According to r²SCAN+SOC, HfCu2P2 (P-3m1) (remark: The undoped crystal's own electrons and holes change the coefficient by 10 μV/K or more up to 10²¹ per cm³ at 300 K, up to 10²¹ at 600 K and up to 10²¹ at 900 K, and the second set's often at heavier doping and lower temperature too. Those values, of which some even have their sign reversed, hang on the overlap, and on giving electrons and holes the same relaxation time. r2SCAN can close a real gap) has a thermoelectric power of the undoped crystal at 300 K of -3 μV/K, a thermoelectric power of the undoped crystal at 600 K of -4 μV/K and a thermoelectric power of the undoped crystal at 900 K of -4 μV/K. According to HSE06+SOC, electrons in Y₄N₂Te₂S (#12) has a (S²σ/τ)_max at T = 300 K of 11 ×10¹⁰ W/(m K² s), a (S²σ/τ)_max at T = 600 K of 21 ×10¹⁰ W/(m K² s) and a (S²σ/τ)_max at T = 900 K of 28 ×10¹⁰ W/(m K² s). At the r²SCAN+rVV10 level, Na₈SnSb₄ (sodium tin antimonide) (#227) shows a vibrational Helmholtz free energy at 50 K of 21 meV/atom, a vibrational Helmholtz free energy at 100 K of 15 meV/atom, a vibrational Helmholtz free energy at 200 K of -11 meV/atom, a vibrational Helmholtz free energy at 298 K of -49 meV/atom, a vibrational Helmholtz free energy at 600 K of -208 meV/atom and a vibrational Helmholtz free energy at 1000 K of -480 meV/atom. At the r²SCAN+SOC level, holes in Ga₂Al₂As₂O₉ (#55) shows a thermoelectric power at 900 K and a carrier density of 1e+18 cm⁻³ of 840 μV/K, a thermoelectric power at 900 K and a carrier density of 1e+19 cm⁻³ of 642 μV/K, a thermoelectric power at 900 K and a carrier density of 1e+20 cm⁻³ of 443 μV/K and a thermoelectric power at 900 K and a carrier density of 1e+21 cm⁻³ of 242 μV/K. According to r²SCAN+rVV10, SrCd₂As₂ (strontium cadmium arsenide) (#164) has a 1D u_rms(Sr) at 0 K of 0.044 Å, a 1D u_rms(Cd) at 0 K of 0.043 Å and a 1D u_rms(As) at 0 K of 0.043 Å. At the DFT-r2SCAN level, pseudowollastonite-type strontium metasilicate (at 300 K) shows a frequency below which phonons contribute 50% of κL of 58 cm⁻¹ and a frequency below which phonons contribute 90% of κL of 154 cm⁻¹. According to r²SCAN+U, ZnFeF4 (Cmmm) (at 300 K) has a frequency at 50% cumulative lattice thermal conductivity for 100 nm grains of 95 cm⁻¹ and a frequency at 90% cumulative lattice thermal conductivity for 100 nm grains of 225 cm⁻¹. At the r²SCAN+SOC level, lead uranate (#57) shows an intrinsic carrier conc. (T = 900 K) of 1.1e+17 per cm³.